Computed values

Compound & Symmetry & System & expt. & Method & Remark & Result \\
\hline
Pb$_2$SeTe(11$\bar{2}$0) & R$\bar{3}$m, #166 & 8.8 Å film & - & BLYP & - & electron affinity χ 3.35 eV \\
Y3InO6 & Pc & - & - & r2SCAN & - & m$_e$* 0.46 m₀ \\
MnZnBr$_4$ & P2/m, #10 & - & - & LDA (VWN) & - & largest on-site spin moment 4.405 μ_B \\
InGaSe$_2$ & R3m, #160 & nanosheet, 1 layer & - & LDA & - & calculated minimum direct band gap 1.679 eV \\
Sc$_3$Al$_2$InN$_6$ & Cm, #8 & - & - & r2SCAN & doubtful & Sc$_5$InN$_6$–Al$_5$InN$_6$ mixing energy (C2/m endmembers as reference) 67.32 meV/atom \\
Sc$_2$GaBi$_3$ & P$\bar{6}$m2, #187 & neutral Bi vacancy (6-fold site), 24-atom cell, from the pure elements & - & PET-MAD-S 1.6 (machine-learned potential) & - & formation energy 3.09 eV \\
TiAs & P63/mmc & - & - & PBEsol & - & electronic density of states near the Fermi level (within about 0.4 eV) 0.500 states/eV per atom \\
tetragonal diiron arsenide(100) & P4/nmm, #129 & 5.5 Å film & - & r2SCAN & - & net magnetic moment μ 1.82 μB/atom \\
HfTi2N3 & P-3m1 & (10-10) surface, 7.9 Å film & - & PET-MAD-S 1.6 (machine-learned potential) & - & surface energy σ 2.84 J/m² \\
HfTiGeSi$_3$ & C2, #5 & - & - & PBE & doubtful: it includes the strain energy of another functional's geometry & formation enthalpy -0.48 eV atom⁻¹ \\
BP & I-4m2 & under +1.6% of biaxial strain in the (001) plane & - & PBE & - & lattice constant a 3.266 angstrom; c-axis length 4.515 angstrom \\
In$_3$P$_2$As(11$\bar{2}$0) & P3m1, #156 & 8.4 Å film & - & PBEsol & - & surface energy σ 0.61 J/m² \\
zinc-blende GaN & F-43m & (110) surface, 7.9 Å film & GaN (P63mc): electron affinity 4.11 eV (n-type) & PBEsol+D3 & - & electron affinity χ 4.10 eV \\
CdHg$_4$S$_5$ & I$\bar{4}$m2, #119 & - & - & MACE-MPA-0 (machine-learned potential) & - & formation enthalpy -0.24 eV atom⁻¹ \\
LiVO$_2$ & R$\bar{3}$m, #166 & - & - & AM05 & - & atomic volume 8.3 A^3/atom \\
Cu$_4$TiS$_4$ & I$\bar{4}$2m, #121 & - & - & PET-OMAD-S+D3(BJ) (machine-learned potential) & - & atomic volume 16.0 A^3/atom \\